ordered MgSe₀.₅Te₀.₅ in I-42d, +1.2% biaxial strain in the (001) plane
functional: r2SCAN
remark: without LO-TO splitting
highest phonon wavenumber at q = 0 (without LO–TO splitting): 298 cm^-1